Calculations on the hafnium tantalum niobium carbide Hf3Ta2NbC6 (P-3m1) with PET-OMAD-S (machine-learned potential) yield a V/N of 11.5 Å3/atom.
With SCAN+rVV10, we obtain for D022 NbAl3 (I4/mmm) (ε_biax = -1.6% in the (110) plane) a V/N of 15.2 Å3/atom.
With DFT (LDA), we obtain for In2Al2AsSb3 (P3m1) a V/N of 29.4 Å3/atom.
Calculations on ordered Si0.25Sn0.75O2 (C2/m) with PET-OMAD-S (machine-learned potential) yield a V/N of 11.0 Å3/atom.
Calculations on the titanium tantalum carbide TiTa2C3 (Immm) with WC yield a V/N of 10.7 Å3/atom.
With DFT-HSE06, we obtain for Al4NAs3 (Amm2) (+3% biaxial strain in the (010) plane) a V/N of 20.0 Å3/atom.
With DFT-r2SCAN, we obtain for the cesium indium bromide CsInBr2 (R-3m) a V/N of 42.4 Å3/atom.
Calculations on the strontium lanthanum tin oxide SrLa2SnO6 (R3) (pressure: 4 GPa) with DFT-PBEsol yield a V/N of 14.9 Å3/atom.